First-principles data

HSE06@PBE run on ZnF2 (zinc fluoride), (001)-cut slab, about 8 Å thick, with mercury in place of the outermost zinc finished: calculated bandgap = 4.66 eV
DFT (PBEsol) run on alpha-Sn, Ge_{Sn}, sublattice concentration 1/32 (remark: doubtful) finished: substitution energy = 0.15 eV